DFT results

α-cristobalite SiO2(101) with 4.9 Q³ silanols/nm², C atom (in C8H13HfO; bonded to 3 H and Hf) of the adsorbed product of the step O-H* + Hf(MeCp)2Me(OMe) → O-Hf(MeCp)Me(OMe)* + MeCpH, surface coverage 0.61 nm⁻²
functional: r²SCAN+rVV10
remark: the product may have lower forms
shortest C-H bond distance: 1.09 Å
maximum C–H bond length: 1.10 Å
interatomic distance between bonded C and Hf atoms: 2.21 Å
height above the topmost non-hydrogen atom of the adsorbate-free surface: 2.3 Å

clean (111) surface of platinum, C atom (in C9H9O3Ru; bonded to 2 H, C and Ru; C-C 1.43 Å, C-Ru 2.18 Å) of the adsorbed product of the step Ru(dmbd)(CO)3 → C9H9O3Ru* + H* (Ru(dmbd)(CO)3 dissociates at a C-H bond of one of the diene's methyls; dmbd = 2,3-dimethylbutadiene), surface coverage 0.94 nm⁻²
functional: r²SCAN+rVV10
remark: the program warned about the relaxation's electronic state; the product may have lower forms
shortest C-H bond distance: 1.08 Å
maximum C–H bond length: 1.09 Å
height above the topmost non-hydrogen atom of the adsorbate-free surface: 4.3 Å

bare Mo(110), C atom (in C4H12NSi; bonded to 3 H and Si; C-Si 1.91 Å) of reacted SiMe3(NMe2) (split into C4H12NSi (on Mo) and CH3 (on Mo)), coverage 0.89 per nm²
functional: r²SCAN+rVV10
remark: other products may be lower
shortest C-H bond distance: 1.09 Å
maximum C–H bond length: 1.12 Å
height above the topmost non-hydrogen atom of the adsorbate-free surface: 2.8 Å

clean (111) surface of rhodium, C atom (in C6H18HfN3; bonded to 3 H and N; C-N 1.47 Å; one of 5 alike) of the adsorbed product of the step Hf(NMe2)4 → Hf(NMe2)3* + NMe2*, surface coverage 1.01 nm⁻²
functional: r²SCAN+rVV10
remark: the product may have lower forms
shortest C-H bond distance: 1.10 Å
maximum C–H bond length: 1.11 Å
height above the topmost non-hydrogen atom of the adsorbate-free surface: 2.8 Å

bare β-Si3N4(0001), C atom (in CH3; bonded to 3 H, and to Si of the surface) of reacted SiMe3(NMe2) (split into C4H11NSi (on N and Si), H (on N) and CH3 (on Si)), coverage 0.67 per nm²
functional: r²SCAN+rVV10
remark: the surface is metastable, as it has a lower form; other products may be lower
shortest C-H bond distance: 1.08 Å
maximum C–H bond length: 1.09 Å
d(C–Si_surf): 1.86 Å
height above the topmost non-hydrogen atom of the adsorbate-free surface: 1.3 Å

OH-terminated m-HfO2(-111) (terminal OH: 2.3 nm⁻², bridging OH: 2.3 nm⁻²), C atom (in C6H16HfN2; bonded to 3 H and N; C-N 1.45 Å) of the adsorbed product of the step O-H* + O-Hf(NEtMe)3* → (O)2Hf(NEtMe)2* + HNEtMe (earlier: Hf(NEtMe)4 binds at O-H and loses NEtMe as HNEtMe), surface coverage 0.76 nm⁻²
functional: r²SCAN+rVV10
remark: the product may have lower forms
shortest C-H bond distance: 1.09 Å
maximum C–H bond length: 1.10 Å
height above the topmost non-hydrogen atom of the adsorbate-free surface: 3.3 Å

bare W(110), C atom (in C2H6Si; bonded to 3 H and Si, and to W of the surface) of the adsorbed product of the step SiMe3* → SiMe2* + Me* (earlier: SiMe3(NMe2) dissociates at its bond to NMe2), coverage 0.88 per nm²
functional: r²SCAN+rVV10
remark: the product may have lower forms
shortest C-H bond distance: 1.09 Å
maximum C–H bond length: 1.11 Å
interatomic distance between bonded C and Si atoms: 1.93 Å
d(C–W_surf): 2.69 Å
height above the topmost non-hydrogen atom of the adsorbate-free surface: 2.7 Å

bare C54-TiSi2(001), C atom (in CH3; bonded to 3 H, and to Si of the surface) of reacted InMe3 (split into C2H6In (on Si and Ti) and CH3 (on Si)), coverage 0.64 per nm²
functional: r²SCAN+rVV10
remark: the thin slab distorts; the surface is metastable, as it has a lower form; other products may be lower
shortest C-H bond distance: 1.09 Å
maximum C–H bond length: 1.11 Å
d(C–Si_surf): 1.94 Å
height above the topmost non-hydrogen atom of the adsorbate-free surface: 2.0 Å

Ru(0001) with 1 ML of H in fcc sites, C atom (bonded to 2 H and 2 C; one of 2 alike) of intact adsorbed BuNH2, surface coverage 0.99 nm⁻²
functional: r²SCAN+rVV10
shortest C-H bond distance: 1.09 Å
maximum C–H bond length: 1.10 Å
bond length d(C-C): 1.52 Å
height above the topmost non-hydrogen atom of the adsorbate-free surface: 3.6 Å

bare RuAl(110) surface, C atom (bonded to 3 H and N, and to Ru of the surface; one of 2 alike) of intact adsorbed Sn(NMe2)4, surface coverage 1.00 nm⁻²
functional: r²SCAN+rVV10
remark: partly dissociated, with a bond stretched by over 18%; at best metastable, as a reacted form is lower
shortest C-H bond distance: 1.10 Å
maximum C–H bond length: 1.16 Å
interatomic distance between bonded C and N atoms: 1.44 Å
d(C–Ru_surf): 2.51 Å
height above the topmost non-hydrogen atom of the adsorbate-free surface: 2.4 Å

bare amorphous InGaZnO4, C atom (in C6H18N3Ti; bonded to 3 H and N; one of 6 alike) of reacted Ti(NMe2)4 (split into C6H18N3Ti (on O and Zn) and C2H6N (on Ga)), coverage 0.86 per nm²
functional: r²SCAN+rVV10
remark: one small patch, and a learned potential made the glass; other products may be lower
shortest C-H bond distance: 1.09 Å
maximum C–H bond length: 1.10 Å
interatomic distance between bonded C and N atoms: 1.48 Å
height above the topmost non-hydrogen atom of the adsorbate-free surface: 1.4 Å

clean (111) surface of iridium, C atom (bonded to 3 H and Ga; C-Ga 2.00 Å) of intact adsorbed GaMe3, surface coverage 0.98 nm⁻²
functional: r²SCAN+rVV10
remark: at best metastable, as a reacted form is lower
shortest C-H bond distance: 1.09 Å
maximum C–H bond length: 1.13 Å
height above the topmost non-hydrogen atom of the adsorbate-free surface: 2.7 Å

amorphous Al2O3 bearing 7.2 OH groups per square nanometer, C atom (in CH3; bonded to 3 H, and to Al of the surface) of reacted AlMe3 (split into C2H6Al (on O) and CH3 (on Al)), surface coverage 0.90 nm⁻²
functional: r²SCAN+rVV10
remark: one small patch, and a learned potential made the glass; the surface is metastable, as it has a lower form; other products may be lower
shortest C-H bond distance: 1.09 Å
maximum C–H bond length: 1.10 Å
d(C–Al_surf): 1.97 Å
height above the topmost non-hydrogen atom of the adsorbate-free surface: 0.2 Å

AlN(10-10) with 1 ML of NH2 on Al and 1 ML of H on N (1 ML = one per top-layer atom of that element), C atom (in C6H18HfN3; bonded to 3 H and N; one of 6 alike) of the adsorbed product of the step N-H* + Hf(NMe2)4 → N-Hf(NMe2)3* + HNMe2, surface coverage 1.08 nm⁻²
functional: r²SCAN+rVV10
remark: the product may have lower forms
shortest C-H bond distance: 1.09 Å
maximum C–H bond length: 1.10 Å
interatomic distance between bonded C and N atoms: 1.45 Å
height above the topmost non-hydrogen atom of the adsorbate-free surface: 2.8 Å

clean (0001) surface of cobalt, C atom (in C4H10Al; bonded to 2 H, C and Al; C-C 1.53 Å, C-Al 2.03 Å) of reacted AlEt3 (split into C4H10Al (on Co) and C2H5 (on Co)), surface coverage 1.19 nm⁻²
functional: r²SCAN+rVV10
remark: other products may be lower
shortest C-H bond distance: 1.10 Å
maximum C–H bond length: 1.11 Å
height above the topmost non-hydrogen atom of the adsorbate-free surface: 2.7 Å

clean rutile-TiO2(110) slab, C atom (in C6H18HfN3; bonded to 3 H and N; one of 6 alike) of the adsorbed product of the step Hf(NMe2)4 → Hf(NMe2)3* + NMe2*, surface coverage 0.87 nm⁻²
functional: r²SCAN+rVV10
remark: the product may have lower forms
shortest C-H bond distance: 1.08 Å
maximum C–H bond length: 1.10 Å
interatomic distance between bonded C and N atoms: 1.48 Å
height above the topmost non-hydrogen atom of the adsorbate-free surface: 1.8 Å

clean CoSi2(111) surface with Si–Co–Si trilayer termination, C atom (in C6H18N3Sn; bonded to 3 H and N; one of 6 alike) of reacted Sn(NMe2)4 (split into C6H18N3Sn (on Co and Si) and C2H6N (on Si)), surface coverage 0.91 nm⁻²
functional: r²SCAN+rVV10
remark: other products may be lower
shortest C-H bond distance: 1.09 Å
maximum C–H bond length: 1.10 Å
interatomic distance between bonded C and N atoms: 1.47 Å
height above the topmost non-hydrogen atom of the adsorbate-free surface: 2.7 Å

gaseous bis(1-dimethylamino-2-methyl-2-propoxo)tin (Sn(dmamp)2), C atom (bonded to 2 H, N and C; one of 2 alike), isolated molecular species
functional: r²SCAN+rVV10
shortest C-H bond distance: 1.09 Å
maximum C–H bond length: 1.10 Å
interatomic distance between bonded C and N atoms: 1.47 Å
bond length d(C-C): 1.55 Å

hydroxyl-terminated bixbyite In2O3(111) with 3.4 bridging OH groups per square nanometer, C atom (in C9H24HfN3; bonded to 3 H and N; C-N 1.46 Å; one of 2 alike) of the adsorbed product of the step O-H* + Hf(NEtMe)4 → O-Hf(NEtMe)3* + HNEtMe, surface coverage 0.56 nm⁻²
functional: r²SCAN+rVV10
remark: the product may have lower forms
shortest C-H bond distance: 1.09 Å
maximum C–H bond length: 1.10 Å
height above the topmost non-hydrogen atom of the adsorbate-free surface: 2.7 Å

gaseous bis(1-dimethylamino-2-methyl-2-propoxo)nickel (Ni(dmamp)2), C atom (bonded to 2 H, N and C; one of 2 alike), isolated molecule
functional: r²SCAN+rVV10
shortest C-H bond distance: 1.09 Å
maximum C–H bond length: 1.10 Å
interatomic distance between bonded C and N atoms: 1.50 Å
bond length d(C-C): 1.53 Å

gaseous ethyldimethylamine (NEtMe2), C atom (bonded to 2 H, N and C), isolated molecule
functional: r²SCAN+rVV10
shortest C-H bond distance: 1.09 Å
maximum C–H bond length: 1.11 Å
interatomic distance between bonded C and N atoms: 1.46 Å
bond length d(C-C): 1.52 Å